Computed values

Q: What does HSE06 hybrid DFT give for an O vacancy with added N near the interface of orthorhombic Hf0.5Zr0.5O2(100) on amorphous SiO2 (orthorhombic Hf0.5Zr0.5O2 side, distance to interface 1 = 0.3 Å) (remark: one site in one model; the passivant doesn't stay bonded at the defect; this method missed its lab check)?
A: The isotropic 14N hyperfine splitting constant of the atom bearing the most spin density, in the +4 charge state is 10.8 MHz.

Task: estimate the harmonic transition-state theory on r2SCAN+rVV10//rev-vdW-DF2 result for the reaction MoO2(HBr)(NH)* → MoO2(NH)* + HBr* on Mo/N-terminated β-Mo2N(001) (remark: the same calculation in rev-vdW-DF2 missed its lab check on barriers; only an estimate, as no saddle converged).
Answer: decadic logarithm of the forward rate coefficient in s⁻¹ at 200 °C 6.9, decadic logarithm of the forward rate coefficient in s⁻¹ at 300 °C 8.0, decadic logarithm of the forward rate coefficient in s⁻¹ at 400 °C 8.8 and log10 of the reverse reaction rate per site in s⁻¹ at unit coverages and 300 °C 6.5

Q: What does optB88-vdW//r2SCAN+rVV10 give for tricarbonyl(trimethylenemethane)ruthenium adsorbed on a full inhibitor layer of aniline (bound by aniline + OH* → C6H6N* + H2O; 2.3 per nm²), less one molecule per cell, on hydroxylated monoclinic ZrO2(-111), with 4.5 bridging OH per nm² (1.33 nm² cell) (remark: not checked against measurements)?
A: The non-dissociative adsorption energy (negative if bound) is -1.10 eV.

Task: estimate the r2SCAN+rVV10 result for SOCl2 on an otherwise clean Ru(0001) surface (coverage 0.99 per nm², reacted: split into SO (on Ru) and 2 × Cl (on Ru), 2 S-Cl bonds opened).
Answer: net atomic (Bader) charge on the original adsorbate atoms -1.58 e and Δφ upon adsorption 0.06 eV